| Compound | Symmetry | Method | Mean distance from Li to its 3 nearest neighbours [Å] |
|---|---|---|---|
| K₂LiAgTiS₄ | P1, no. 1 | r2SCAN | 2.465 |